Within LDA, Ta5Mn4Ir [#123] is found to have a mean density of states in a window of roughly ±0.2 eV centred on E_F of 0.699 states/eV per atom.

ordered Ta0.5Nb0.5W2Mo [#115] was studied in r2SCAN, where its mean density of states in a window of roughly ±0.2 eV centred on E_F equals 0.391 states/eV per atom.

Within PBEsol, Al8Ge [#139] is found to have a mean density of states in a window of roughly ±0.2 eV centred on E_F of 0.402 states/eV per atom.

WMoN2 [R-3m] was studied in r2SCAN, where its mean density of states in a window of roughly ±0.2 eV centred on E_F equals 0.706 states/eV per atom and its average Fermi velocity equals 5.146 10⁵ m/s.

Within PBEsol, MoInO2 [#166] is found to have a mean density of states in a window of roughly ±0.2 eV centred on E_F of 0.451 states/eV per atom and an average Fermi velocity of 5.871 10⁵ m/s.

Within LDA, WNb2Ge2Si4 [#12] (+2% uniaxial strain along [001]) is found to have a mean density of states in a window of roughly ±0.2 eV centred on E_F of 0.280 states/eV per atom.

Within LDA, Sn2ZrS4Te2 [#164] (at 4 GPa) is found to have a mean density of states in a window of roughly ±0.2 eV centred on E_F of 0.384 states/eV per atom.

Within HSE06, Ga2Al2NSb3 [#8] is found to have a mean density of states in a window of roughly ±0.2 eV centred on E_F of 0.099 states/eV per atom.

Within HSE06, NbSn2Se2Te4 [P3m1] is found to have a mean density of states in a window of roughly ±0.2 eV centred on E_F of 0.637 states/eV per atom.

Within r2SCAN, NiPd2 [#12] (at 16 GPa) is found to have a mean density of states in a window of roughly ±0.2 eV centred on E_F of 0.802 states/eV per atom, a spin polarisation near the Fermi level of -67.26 % and a largest local spin magnetic moment μ_spin of 1.047 Bohr magnetons.

Within N12, Ta3Ru4Zn [#166] (on the lattice of V3Ru4Zn) is found to have a mean density of states in a window of roughly ±0.2 eV centred on E_F of 0.323 states/eV per atom.

3R-tantalum carbosulfide (+1% biaxial strain in the (0001) plane) was studied in LDA, where its mean density of states in a window of roughly ±0.2 eV centred on E_F equals 0.290 states/eV per atom.

Within r2SCAN+rVV10, MnPd2Al4 [#166] is found to have a mean density of states in a window of roughly ±0.2 eV centred on E_F of 0.339 states/eV per atom, a spin polarisation near the Fermi level of 7.11 % and a largest local spin magnetic moment μ_spin of 3.562 Bohr magnetons.

AuCu4Ni2 [#2] was studied in optB86b-vdW, where its mean density of states in a window of roughly ±0.2 eV centred on E_F equals 0.519 states/eV per atom.

Mo2Co3Si4 [Imm2] (+3.6% biaxial strain in the (001) plane, other dimensions held) was studied in mBEEF, where its mean density of states in a window of roughly ±0.2 eV centred on E_F equals 0.752 states/eV per atom.

Within HSE06, Y3CoTe [#11] (+4.5% shear strain between [010] and [100]) (remark: doubtful: the cells may differ in a second way, such as a distortion that only some of them made, so their differences needn't come from the stated change) is found to have a mean density of states in a window of roughly ±0.2 eV centred on E_F of 0.371 states/eV per atom, an energy difference ΔE with respect to the unstrained lattice of 0.554 meV/atom and a shear stress σ_s of 0.980 GPa.

Within HSE06, Fe7Pt [I4/mmm] is found to have a mean density of states in a window of roughly ±0.2 eV centred on E_F of 0.253 states/eV per atom, a spin polarisation near the Fermi level of -5.95 % and a largest local spin magnetic moment μ_spin of 3.350 Bohr magnetons.

VTa8 [#139] was studied in vdW-DF2, where its mean density of states in a window of roughly ±0.2 eV centred on E_F equals 1.556 states/eV per atom.

Within HSE06, Ti3Nb3C4 [P3m1] (on the lattice of Ti3Cr3C4) is found to have a mean density of states in a window of roughly ±0.2 eV centred on E_F of 0.374 states/eV per atom.

YRh2GeP [#107] was studied in PBEsol, where its mean density of states in a window of roughly ±0.2 eV centred on E_F equals 0.537 states/eV per atom.

Within LDA, FeCo8 [I4/mmm] (+2% uniaxial strain along [100]) is found to have a mean density of states in a window of roughly ±0.2 eV centred on E_F of 1.198 states/eV per atom, a spin polarisation near the Fermi level of -53.91 % and a largest local spin magnetic moment μ_spin of 2.444 Bohr magnetons.

TaRu [#63] was studied in LDA, where its mean density of states in a window of roughly ±0.2 eV centred on E_F equals 0.661 states/eV per atom and its average Fermi velocity equals 4.087 10⁵ m/s.

Within HSE06, Zn4NiAuGa2 [#123] is found to have a mean density of states in a window of roughly ±0.2 eV centred on E_F of 0.237 states/eV per atom.

InGa2BSb4 [#160] (at 4 GPa) was studied in LDA, where its mean density of states in a window of roughly ±0.2 eV centred on E_F equals 0.072 states/eV per atom.

NbMoB [#63] was studied in r2SCAN, where its mean density of states in a window of roughly ±0.2 eV centred on E_F equals 0.379 states/eV per atom.

Within HSE12s, ZrCuAl [#74] (on the lattice of TiCuAl) is found to have a mean density of states in a window of roughly ±0.2 eV centred on E_F of 0.380 states/eV per atom, a spin polarisation near the Fermi level of -1.51 % and a largest local spin magnetic moment μ_spin of 0.722 Bohr magnetons.

Within HSE06, LaGa [Pm-3m] is found to have a mean density of states in a window of roughly ±0.2 eV centred on E_F of 0.349 states/eV per atom and an average Fermi velocity of 5.442 10⁵ m/s.

Within PBEsol, Ti6CSb [R-3] is found to have a mean density of states in a window of roughly ±0.2 eV centred on E_F of 0.710 states/eV per atom.

Sn4GeSi3 [Cm] (+1.6% biaxial strain in the (001) plane, other dimensions held) was studied in r2SCAN, where its mean density of states in a window of roughly ±0.2 eV centred on E_F equals 0.037 states/eV per atom, its energy difference ΔE with respect to the unstrained lattice equals 5.801 meV/atom and its avg. in-plane stress (+ = tension) equals 2.127 GPa.

Within rev-vdW-DF2, Co3Si [#221] is found to have a mean density of states in a window of roughly ±0.2 eV centred on E_F of 1.461 states/eV per atom, an average Fermi velocity of 1.862 10⁵ m/s, a spin polarisation near the Fermi level of -30.67 %, a Hill shear modulus of 121.4 GPa, a Hill-averaged Young's modulus of 313.1 GPa and an elastic stiffness c11 of 346.5 GPa.

Within PBEsol, Mn2IrIn [#216] is found to have a mean density of states in a window of roughly ±0.2 eV centred on E_F of 0.697 states/eV per atom, an average Fermi velocity of 3.526 10⁵ m/s, a spin polarisation near the Fermi level of -7.08 % and a largest local spin magnetic moment μ_spin of 3.478 Bohr magnetons.

Ir2Ni4Al2C [#123] was studied in r2SCAN, where its mean density of states in a window of roughly ±0.2 eV centred on E_F equals 0.224 states/eV per atom.